Relaxed structures from a DFT study of these cases:
- bulk polar (Pca21) Hf0.5Zr0.5O2; ordered alloy, stress-free
- bulk hcp Ru; stress-free
- a shorted capacitor of polar (Pca21) Hf0.5Zr0.5O2 (111) between Ru(0001) electrodes; 6 cation planes thick, ordered alloy, hcp Ru strained to fit the film, abrupt single-domain model

They can include metastable forms, forms that only their symmetry keeps from distorting, and reference structures, such as a clean host or a free molecule. Many lattices were held, and may come from another functional. Learned potentials proposed many of the starting structures, and made any amorphous part.

A periodic stack of film and electrode (12 Hf, 49 O, 42 Ru and 12 Zr atoms), relaxed in r2SCAN+rVV10 with its third lattice vector free:
115
Lattice="-3.4862 6.227 0 -7.2698 0 0 1.5727 1.7265 31.0025" pbc="T T T"
Hf -8.916 3.227 0.145
O -3.479 1.999 0.464
O -6.903 2.948 0.941
O -9.004 5.382 0.906
O -0.615 0.406 1.685
O -4.55 3.774 1.894
O -6.776 6.227 2.047
O -1.826 3.205 2.243
O -5.439 1.177 2.737
Hf -3.521 2.047 2.734
Zr -7.25 2.099 2.877
Zr -8.636 5.282 2.982
Hf -5.132 5.351 3.068
O -6.897 4.115 3.478
O -1.731 1.211 3.787
O -3.188 5.121 3.855
O -4.078 2.552 4.604
O -8.027 5.864 4.926
O -6.796 2.12 5.041
O -5.313 5.333 5.196
O -1.658 3.308 5.636
Hf -6.98 4.15 5.715
Zr -3.473 4.218 5.825
Zr -1.37 1.174 5.904
Hf -5.13 1.26 6.013
O -3.115 6.235 6.424
O -5.199 3.333 6.741
O -3.182 1.048 6.804
O -7.559 4.657 7.573
O -0.762 1.759 7.869
O -3.008 4.234 7.976
O -5.316 1.231 8.137
O -5.138 5.433 8.545
Hf -3.206 6.269 8.65
Zr -6.95 6.343 8.761
Zr -4.858 3.298 8.869
Hf -1.353 3.375 8.96
O -3.115 2.134 9.384
O -8.702 5.453 9.668
O -6.679 3.192 9.767
O -3.783 6.77 10.541
O -4.209 3.939 10.783
O -6.462 6.314 10.872
O -1.533 3.34 11.1
O -5.159 1.373 11.357
Hf -3.227 2.131 11.597
Zr -6.967 2.234 11.702
Zr -8.36 5.435 11.75
Hf -4.797 5.496 11.939
O -6.562 4.251 12.368
O -1.468 1.359 12.661
O -2.84 5.356 12.793
O -3.905 2.86 13.364
O -7.53 6.318 13.403
O -6.519 2.13 13.829
O -4.937 5.553 14.154
O -1.282 3.553 14.41
Hf -6.659 4.363 14.483
Zr -1.001 1.366 14.725
Zr -3.205 4.234 14.732
Hf -4.771 1.307 14.817
O -2.911 1.912 15.528
O -5.102 3.413 15.538
O -2.76 6.478 15.517
O -7.442 5.698 15.738
Ru -3.158 1.762 17.614
Ru -5.268 3.51 17.599
Ru -9.492 6.991 17.602
Ru -0.664 2.631 17.665
Ru -2.663 4.387 17.704
Ru -7.374 5.302 17.668
Ru -4.7 6.184 17.687
Ru -4.815 2.007 19.62
Ru -0.174 1.133 19.68
Ru -2.191 2.909 19.697
Ru -6.845 3.785 19.678
Ru -4.228 4.667 19.7
Ru -1.623 5.572 19.698
Ru -6.263 6.457 19.67
Ru -3.276 1.713 21.773
Ru -0.634 2.615 21.79
Ru -5.295 3.488 21.774
Ru -2.676 4.395 21.795
Ru -7.329 5.282 21.78
Ru -4.718 6.169 21.789
Ru -9.357 7.07 21.776
Ru -4.822 1.994 23.925
Ru -2.186 2.892 23.909
Ru -6.861 3.787 23.924
Ru -4.238 4.67 23.909
Ru -1.609 5.575 23.933
Ru -6.276 6.443 23.922
Ru -3.636 7.347 23.934
Ru -3.245 1.723 26
Ru -5.306 3.5 26.003
Ru -2.681 4.385 25.997
Ru -4.69 6.155 26.024
Ru -0.652 2.592 26.052
Ru -7.353 5.258 26.052
Ru -2.097 7.057 26.083
Ru -4.713 2.099 28.045
Ru -2.185 2.874 28.024
Ru -4.201 4.673 27.994
Ru -6.241 6.423 28.003
Ru -6.842 3.721 28.065
Ru -1.661 5.554 28.112
Ru -3.717 7.307 28.148
O -6.213 6.178 29.964
O 0.532 3.349 30.107
O -4.037 2.786 30.16
O -1.681 5.911 30.214
O -3.859 7.064 30.506
Hf -1.928 7.912 30.847
Zr -3.586 4.906 30.893
Zr -5.738 7.927 30.931
